TaWMo₂Se₈ (P6̄m2, #187), Bi at the Mo position, substitution level 1/6 by DFT-LDA (remark: doubtful: it includes the strain energy of another functional's geometry) → substitution energy 4.51 eV
TaS₂ (R3̄m, #166), Ru at the Ta position, x_Ru = 25% by r²SCAN+rVV10 → mean density of states in a window of roughly ±0.4 eV centred on EF 0.470 states/eV per atom, spin polarization near the Fermi level -19.86 %, net spin magnetization integrated over the cell 1.839 μ_B, maximum local spin moment 1.274 μ_B
KSrRhH₆ (F4̄3m, #216), (110) face, 8.1 Å thick film by r2SCAN meta-GGA → IP 5.14 eV
RhIr₂Te₆ (C2/m, #12), Bi at the Ir position, substitution level 1/12 by DFT (PBEsol) → mean density of states in a window of roughly ±0.4 eV centred on EF 0.339 states/eV per atom
PbSnS₂ (C2/m, #12), (010) face, 16.4 Å thick film by MACE-MPA-0 (machine-learned potential) (remark: doubtful: the cells may differ in a second way, such as a distortion that only some of them made, so their differences needn't come from the stated change) → surface energy per unit area 0.16 J m-2
GaAl₄Sb₅ (I4̄, #82), neutral Cu interstitial defect, supercell size: 30 atoms, reference: pure elements by vdW-DF-cx (remark: doubtful: it includes the strain energy of another functional's geometry) → defect formation energy 1.76 eV
NbAu₂Ag, slab model of the (110) surface, about 8 Å thick, with zinc in place of the outermost silver by DFT (PBEsol) → average nearest-neighbor distance ⟨dNN⟩ 2.790 angstrom, geometric thickness (center to center of the outermost atoms) 6.065 angstrom, distance from a substituent to the closest unsubstituted atom of the slab 2.775 angstrom
Hf₂Si, slab model of the (101̄0) surface, about 12 Å thick, with titanium in place of the outermost hafnium by r2SCAN meta-GGA → mean density of states in a window of roughly ±0.2 eV centred on EF 0.594 states/eV per atom, spin polarization near the Fermi level -3.65 %, maximum local spin moment 1.165 μ_B
Ni3Sn-type UPt₃, (0001) face, 5.0 Å thick film by r2SCAN meta-GGA (remark: doubtful) → E_vac − EF 4.41 eV
Sc₂MnC₂ (C2/m, #12) by MACE-MPA-0 (machine-learned potential) → ΔHf -0.46 eV/atom
TaNb2C2 (R-3m), V substituting for Nb, 1 in 14 by MACE-MPA-0 (machine-learned potential) → substitution energy 0.12 eV
MgZn₃Te₄, slab model of the (112̄0) surface, about 11 Å thick, with oxygen in place of the outermost tellurium by HSE06 hybrid DFT → calculated min. direct gap 2.690 eV